Simulation summary

[r2SCAN] ordered GeTe0.5S1.5 (space group C2), -1% uniaxial strain parallel to [010]: threshold energy for strong absorption (10 per micrometer) = 2.470 eV, reflectance R at λ = 589 nm = 26.13 %, RI at 589 nm = 3.091, 589 nm extinction coefficient = 0.021, RI at 193 nm = 1.978, 193 nm extinction coefficient = 1.558
[r2SCAN] Ag3Ti2 (space group I4/mmm), under 10 GPa: magnetic moment per atom = 0.4 μB/atom